DFT results

* CdIn2Te2Se2 in C2: DFT-HSE06 theoretical smallest direct gap 1.561 eV
* LuMgNO in P4/mmm, +1% biaxial strain in the (110) plane: rev-vdW-DF2 theoretical smallest direct gap 0.939 eV